Calculated properties

NaInTe₂ in I4̄2d
functional: r²SCAN+rVV10
E_f: -0.71 eV/atom

Cu9S5 in R-3m
functional: DFT-r2SCAN
E_f: -0.17 eV/atom